| Formula | Space group | Case | Method | Remark | Result |
|---|---|---|---|---|---|
| ReSTe | F-43m, cubic | substitutional germanium on the rhenium site (Ge_Re), 1 in 16 | optB86b-vdW | doubtful: the moment doesn't fit the electron count, so bands are partly filled on this k-mesh | total magnetic moment per cell 1.755 Bohr magnetons; maximum local spin moment 0.440 Bohr magnetons |
| Pt2Au3Ag2 (001) surface | C2/m, monoclinic | 17.0 Å film | HSE06 | - | electronic DOS in a window of about ±0.2 eV centered on the Fermi energy 0.300 states/eV per atom |
| La3Ta2N6 | I4/mmm, tetragonal | - | PET-MAD-S 1.6 (machine-learned potential) | - | enthalpy of formation -1.7 eV per atom |
| Cs2LiDyBr6 | P4/mmm | - | SOGGA11 | - | maximum local spin moment 4.727 Bohr magnetons |
| TiPtS4 | P-3m1, trigonal | substitutional aluminum on the platinum site (Al_Pt), 1 in 6 | GFN1-xTB (tight binding) | doubtful: it relaxed to a cell whose proportions differ from the given one's by over 8% | calculated E_gap (HOMO-LUMO) 0.000 eV |
| Zr2VCo3 | P63/mmc | (10-10) surface, 8.7 Å film | PBEsol | - | specific surface energy 2.5 J/m2 |
| Zr2TaMoC4 | P1, triclinic | neutral hydrogen in an interstitial position (H_i), 32-atom cell, from the pure elements | MS-B86bl | doubtful: it includes the strain energy of another functional's geometry | formation energy E_f 1.1 eV |
| Ga4NPAs2 | I-42m, tetragonal | substitutional aluminum on the gallium site (Al_Ga), 1 in 16 | sX-LDA | - | calculated largest gap near EF 0.678 eV; calculated E_gap (HOMO-LUMO) 0.678 eV |
| Sr2Pt3Sn | R-3m, rhombohedral | neutral native platinum interstitial (Pt_i), 24-atom cell, from the pure elements | PBEsol | - | formation energy E_f 3.1 eV |
| Rh2Pt7 (10-10) surface | P-31m, trigonal | 4.1 Å film | r2SCAN | - | specific surface energy 2.3 J/m2 |
| YWN3 | C2/m | - | HSE06 | - | unit cell dimension a 13.71 angstrom; lattice parameter b 3.536 angstrom; unit-cell parameter c 5.905 angstrom; mass density 7.316 g/cm³; average nearest-neighbor distance 1.943 angstrom; lattice parameter β (conventional cell) 92.89 deg |
| Ta2NbW5 | P-4m2, tetragonal | substitutional scandium on the niobium site (Sc_Nb), 1 in 4 | PET-OMat-S (machine-learned potential) | - | substitutional energy 1.0 eV |
| Mg12AuIn3 | P4/mmm, tetragonal | neutral magnesium-site vacancy (V_Mg) (site 5 of 5), 32-atom cell | r2SCAN | - | mean radial displacement of the defect's first coordination shell (positive outward) -0.024 angstrom; largest displacement of a host atom 0.096 angstrom |
| MoGa3 | P42/mnm, tetragonal | substitutional zinc on the gallium site (Zn_Ga) (3-fold site), 1 in 24 | r²SCAN+D3(BJ)-ATM | - | substitutional energy 0.9 eV |
| RhCo3 | P4/mmm | (110) surface, 5.4 Å film | r2SCAN | - | electronic DOS in a window of about ±0.2 eV centered on the Fermi energy 0.906 states/eV per atom; spin polarisation near the Fermi level -60.22 %; maximum local spin moment 2.088 Bohr magnetons |
| Ca4AgCuN2 | Amm2, orthorhombic | - | PET-OMAD-S (machine-learned potential) | - | enthalpy of formation -0.6 eV per atom |
| ScHf4In5 | P4/mmm | neutral In-on-Sc antisite, 40-atom cell | r2SCAN | - | mean radial displacement of the defect's first coordination shell (positive outward) 0.044 angstrom; largest displacement of a host atom 0.113 angstrom |
| Mg4Co (001) surface | C2/c, monoclinic | 11.7 Å film | LDA | doubtful: it includes the strain energy of another functional's geometry | specific surface energy 1.0 J/m2 |
| AgIn12Bi6 | R-3, rhombohedral | - | SevenNet-0 (machine-learned potential) | doubtful: it relaxed to a cell whose proportions differ from the given one's by over 8% | enthalpy of formation 0.0 eV per atom |
| LaSc2Ga4 | Immm, orthorhombic | - | PET-MAD-S 1.6 (machine-learned potential) | without LO-TO splitting | highest Γ-point phonon frequency 219 cm-1 |
| zinc germanium arsenide | P-4m2, tetragonal | substitutional bismuth on the germanium site (Bi_Ge), 1 in 8 | HSE06 | - | substitutional energy 1.1 eV |
| RhPt (110) surface | I41/amd, tetragonal | 5.4 Å film | PBEsol | - | calculated bandgap 0.0 eV |
| B1 indium monoselenide | - | substitutional tungsten on the indium site (W_In), 1 in 16 | MS1 | doubtful: it includes the strain energy of another functional's geometry | substitutional energy 1.7 eV |
| Ir8AgPtCu2 | Imm2 | - | r2SCAN | - | mass density 19.21 g/cm³; average nearest-neighbor distance 2.662 angstrom; unit cell dimension a 8.076 angstrom; lattice parameter b 8.952 angstrom; unit-cell parameter c 4.705 angstrom; average distance between Ag and its 12 nearest neighbours 2.735 angstrom |